DFT results

PbInMoF6 [P-31c, trigonal] was studied in r²SCAN+U, where its electron mass (in the ab plane) equals 1.1 m_e and its electron mass (along c) equals 1.2 m_e.

LaYS2F2 [P4mm] was studied in r2SCAN meta-GGA, where its electron mass (in the ab plane) equals 0.36 m_e and its electron mass (along c) equals 1.1 m_e.

KLa2TaO6 [C2/m, monoclinic] was studied in r2SCAN meta-GGA, where its electron mass (along b) equals 1.2 m_e, its electron mass (at 4° from the normal to the bc plane) equals 3.8 m_e and its electron mass (at 4° from c) equals 12 m_e.

C13H11CdNO7 [P-1, triclinic] was studied in r²SCAN+rVV10, where its electron mass (at 5° from the normal to the bc plane) equals 4.6 m_e and its electron mass (at 11° from b) equals 13 m_e.

Within r²SCAN+rVV10, Tl2ErYS4 [P2/m, monoclinic] is found to have an electron mass (at 4° from the normal to the ab plane) of 0.65 m_e, an electron mass (at 4° from a) of 1.1 m_e and an electron mass (along b) of 1.2 m_e.

Within r2SCAN meta-GGA, TlFeNpO6 [P-31c, trigonal] is found to have an electron mass (in the ab plane) of 1.5 m_e and an electron mass (along c) of 1.4 m_e.

Within r²SCAN+rVV10, Tl2CaMgCl6 [C2/m, monoclinic] is found to have an electron mass (at 5° from the normal to the bc plane) of 0.37 m_e, an electron mass (along b) of 0.58 m_e and an electron mass (at 5° from c) of 0.70 m_e.

Within r²SCAN+U, Cs2RbCrOF5 [Fmm2, orthorhombic] is found to have an electron mass (along b) of 6.0 m_e, an electron mass (along a) of 6.2 m_e and an electron mass (along c) of 12 m_e.

Within r2SCAN meta-GGA, RbSrH2F [P4/mmm, tetragonal] is found to have an electron mass (in the ab plane) of 0.45 m_e and an electron mass (along c) of 0.72 m_e.

Within r²SCAN+rVV10, K4Ge(P2S6)2 [C2/c] is found to have an electron mass (at 5° from [101]) of 1.8 m_e, an electron mass (at 25° from a) of 3.5 m_e and an electron mass (along b) of 5.5 m_e.

Li2HPO3·H2O [P2_1/c, monoclinic] was studied in r²SCAN+rVV10, where its electron mass (at 12° from [10−1]) equals 1.4 m_e, its electron mass (along b) equals 1.8 m_e and its electron mass (at 28° from the normal to the bc plane) equals 3.2 m_e.

LiAlS2 [Pna2_1, orthorhombic] was studied in r2SCAN meta-GGA, where its electron mass (along c) equals 0.49 m_e, its electron mass (along b) equals 1.1 m_e and its electron mass (along a) equals 3.8 m_e.

Within r²SCAN+rVV10, La6RhBr10 [P-1, triclinic] is found to have an electron mass (at 14° from c) of 2.6 m_e, an electron mass (at 14° from [1−10]) of 6.0 m_e and an electron mass (at 17° from [111]) of 8.9 m_e.

Within r²SCAN+rVV10, C8H10O3 [P-1, triclinic] is found to have an electron mass (at 14° from [11−1]) of 3.1 m_e, an electron mass (at 15° from [111]) of 5.2 m_e and an electron mass (at 23° from [1−10]) of 10 m_e.

Within r2SCAN meta-GGA, NaZnF4 [P2_1/c, monoclinic] is found to have an electron mass (at 3° from c) of 2.6 m_e, an electron mass (along b) of 5.5 m_e and an electron mass (at 3° from the normal to the bc plane) of 24 m_e.

Within r2SCAN meta-GGA, Rb3PbMg2F9 [P-3m1] is found to have an electron mass (in the ab plane) of 2.9 m_e and an electron mass (along c) of 7.8 m_e.